First-principles data

- ordered Ge0.5Si0.5O2 [P-421m, #113]: DFT (LDA) length of lattice vector a 4.268 Å, cell length c 5.555 Å